Calculated properties

## oxygen vacancy with 2 incorporated fluorine atoms near the interface of monoclinic HfO2(001) on amorphous SiO2, 2.5 Å into the monoclinic HfO2 from interface 1
HISS results
remark: one site in one model; shallow levels aren't counted
stable charge q for E_F at the VBM of monoclinic HfO2: 2 e
thermodynamically stable charge q with E_F at E_C of monoclinic HfO2: 0.00 e